DFT results

## Ta in Im-3m, at 10 GPa
DFT-r2SCAN results
density of states N(E) averaged over approximately E<sub>F</sub> ± 0.2 eV: 1.197 states/eV per atom
mean Fermi velocity ⟨v<sub>F</sub>⟩: 6.534 10⁵ m/s
orientationally averaged unscreened plasma frequency: 9.335 eV
ρ × λ (directional average): 4.123 10⁻¹⁶ Ω m²
experiment: Ta (Im-3m) at ambient pressure: plasma energy 6.2 eV